According to r²SCAN, orthorhombic Ta8B11 [No. 44] has a lowest principal unscreened plasma frequency of 3.83 eV, a lowest volume plasmon energy E_p of 22.26 eV and a hyperbolic window width of 0.00 eV.
According to r²SCAN, Ta4W3 [I4/mmm] has a lowest principal unscreened plasma frequency of 6.01 eV, a lowest volume plasmon energy E_p of 21.62 eV and a hyperbolic window width of 0.00 eV.
At the r²SCAN level, D019 WIr3 [No. 194] shows a lowest principal unscreened plasma frequency of 4.82 eV and a lowest volume plasmon energy E_p of 13.86 eV.
According to r²SCAN, tetragonal Mo3P [No. 121] has a lowest principal unscreened plasma frequency of 2.43 eV and a lowest volume plasmon energy E_p of 23.61 eV.
According to r²SCAN, monoclinic TiMo2C2 [No. 15] has a lowest principal unscreened plasma frequency of 3.38 eV, a lowest volume plasmon energy E_p of 23.82 eV and a hyperbolic window width of 0.00 eV.
At the r²SCAN level, orthorhombic VCr2C [No. 63] shows a lowest principal unscreened plasma frequency of 2.87 eV, a lowest volume plasmon energy E_p of 11.89 eV and a hyperbolic window width of 0.00 eV.
According to r²SCAN, tetragonal NiB [No. 141] has a lowest principal unscreened plasma frequency of 3.60 eV, a lowest volume plasmon energy E_p of 23.38 eV and a hyperbolic window width of 0.00 eV.
At the r2SCAN+rVV10 level, rhombohedral As10Te3 [No. 166] shows a lowest principal unscreened plasma frequency of 1.35 eV.
According to r²SCAN, MnPt5Si [P4/mmm] has a lowest principal unscreened plasma frequency of 5.29 eV and a lowest volume plasmon energy E_p of 23.84 eV.
According to r²SCAN, Pd4Au3 [Immm] has a lowest principal unscreened plasma frequency of 4.90 eV and a lowest volume plasmon energy E_p of 23.46 eV.
At the r²SCAN level, NbCrB4 [P6/mmm] shows a lowest principal unscreened plasma frequency of 3.53 eV and a lowest volume plasmon energy E_p of 23.54 eV.